First-principles data

Q: What does WC give for Be4Te3Se (space group P-43m) (remark: doubtful: it includes the strain energy of another functional's geometry)?
A: The energy of mixing from BeTe and BeSe in the F-43m structure is 26.04 meV/atom.